Simulation summary

| formula | symmetry | theory | resistivity times mean free path along worst axis [×10⁻¹⁶ Ω m²] |
|---|---|---|---|
| Tl3Er5 | No. 193 | DFT (r2SCAN) | 34.9 |
| Cu2SrP4 | No. 139 | DFT (r2SCAN) | 50.6 |
| ReNbSi | No. 189 | DFT (r2SCAN) | 27.1 |
| PtIr3La8Te4 | No. 166 | r2SCAN+rVV10 | 20.7 |
| VMoAl | Cmcm | DFT (r2SCAN) | 18.2 |
| Ta3InS6 | No. 193 | DFT (r2SCAN) | 247 |
| Hf3NbZn8 | R3m | DFT (r2SCAN) | 34.8 |
| Ga3Co2Ca3 | No. 12 | DFT (r2SCAN) | 58.7 |